Simulation summary

## near-interfacial As DB site (backed by one In and two Ga) with hydrogen added to it in the Al2O3/In0.5Ga0.5As(110) heterostructure, 1.0 Å into the In0.5Ga0.5As from interface 2, the lower (110) face of In0.5Ga0.5As against Al2O3
r²SCAN results
remark: one site in one model; this method missed its lab check
As-H bond length, charge state 0: 1.515 Å
arsenic–hydrogen harmonic stretching wavenumber, charge state 0: 2173 cm⁻¹
anharmonic As-H stretch wavenumber, charge state 0: 2092 cm⁻¹
harmonic ν(As-D) at q = 0: 1547 cm⁻¹
anharmonic ν(As-D), q = 0: 1506 cm⁻¹